First-principles data

[optB88-vdW] rhombohedral Mn5Fe3 in R32: magnetic moment per atom = 1.31 μB per atom
[hybrid DFT (HSE06)] monoclinic Cr2MoRh6Pt3 in C2/m: magnetic moment per atom = 0.42 μB per atom